Simulation summary

Compound & Case & Method & Remark & ¹⁷O quadrupole coupling constant (C_Q) [MHz] \\
\hline
In-Ga-Zn oxide (amorphous, 2:2:1 metal atomic ratio) & O atom (bonded to 1 In and 2 Ga; 3.76 Å from the defect) at interstitial H (charge -1; as a hydroxyl; nearest metals Ga at 2.7 Å, In at 2.7 Å, In at 2.8 Å, In at 2.9 Å and In at 3.1 Å) & LAK on r²SCAN geometries & such values missed their lab check; a learned potential made the glass; metals trap two of the electrons, and in HSE06 such forms are almost never as stable as charge +1 & 4.30 \\